DFT results

- monoclinic AlGaIn3Sb5 in Cm, No. 8: r²SCAN mean atomic volume 32.6 Å³ per atom
- tetragonal Al2CuAgSe4 in I-42m, No. 121: GGA-PBEsol C13 57.84 GPa, C33 87.33 GPa, C44 28.74 GPa, Poisson's ratio from the Hill-averaged bulk and shear moduli 0.353, longitudinal sound speed in the polycrystalline material 4.439 km/s, S-wave velocity of the polycrystalline material 2.114 km/s
- tetragonal AlCs2H5 in P4/mmm, No. 123: GGA-PBEsol mean atomic volume 18.8 Å³ per atom
- monoclinic AlScCs2Te4 in C2, No. 5, +1% equibiaxial strain in (001): r²SCAN (remark: without LO-TO splitting) maximum zone-center phonon frequency (no LO-TO splitting) 339 1/cm
- YMn2Cd in R3m: MACE-MPA-0 (machine-learned potential) E_f 0.08 eV/atom
- orthorhombic AlCuW2 in Pmmm, No. 47: LDA E_f 0.16 eV/atom
- triclinic KCsSb2SSe3 in P1, No. 1, -0.75% equibiaxial strain in (001): r²SCAN longest Cs–neighbour distance in the first coordination sphere 3.685 angstrom, out-of-plane strain normal to (001) 0.308 %
- tetragonal Al2Mo2Ti in P4/mbm, No. 127: SCAN E_f -0.29 eV/atom
- monoclinic YSi in P21/m, No. 11: BEEF-vdW DOS within ~0.4 eV of EF 0.548 states/eV per atom
- monoclinic Au2RbCs3AsP in Pm, No. 6, lattice parameters set to Cs3KAu2AsP values: PBEsol0 computed band gap 1.97 eV
- monoclinic Fe3Co2 in C2/m, No. 12, +2.4% equibiaxial strain in (001): N12 magnetization M 2.18 Bohr magnetons per atom
- HfSiC2 in P3m1, +1% uniaxial strain along [0001], other dimensions held: MN12-SX computed minimum direct band gap 2.083 eV
- tetragonal ZrOTe in P4/nmm, No. 129: PET-OMAD-S (machine-learned potential) bulk elastic modulus 51 GPa
- tetragonal CdAuNi2 in P4/mmm, No. 123, uniaxial strain ∥ [100]: -0.5%: r²SCAN mean atomic volume 14.2 Å³ per atom
- trigonal Ti2W3NbC3 in P3m1, No. 156: PET-MAD-S 1.6 (machine-learned potential) (remark: without LO-TO splitting) maximum zone-center phonon frequency (no LO-TO splitting) 659 1/cm
- tetragonal Pd4Ti in I4/m, No. 87: r²SCAN out-of-plane (c-axis) ρλ product 12.90 10⁻¹⁶ Ω m²